Ca3SiO in Imma, electrons / r2SCAN + spin-orbit coupling (remark: The undoped crystal's own electrons and holes change the coefficient by 10 μV/K or more up to 10¹⁸ per cm³ at 600 K and up to 10¹⁹ at 900 K, and the second set's often at heavier doping and lower temperature too. Those values, of which some even have their sign reversed, hang on the gap, and on giving electrons and holes the same relaxation time. r2SCAN usually makes a gap too narrow. HSE06 gives these bands a gap of 0.58 eV) / S at carrier concentration 1e+18 cm⁻³ and T = 600 K -151 μV K⁻¹ / S at carrier concentration 1e+19 cm⁻³ and T = 600 K -252 μV K⁻¹ / S at carrier concentration 1e+20 cm⁻³ and T = 600 K -110 μV K⁻¹
Bi4V2O11 in P-1, triclinic, free holes / HSE06 + spin-orbit coupling / S at carrier concentration 1e+18 cm⁻³ and T = 600 K 733 μV K⁻¹ / S at carrier concentration 1e+19 cm⁻³ and T = 600 K 534 μV K⁻¹ / S at carrier concentration 1e+20 cm⁻³ and T = 600 K 337 μV K⁻¹ / S at carrier concentration 1e+21 cm⁻³ and T = 600 K 148 μV K⁻¹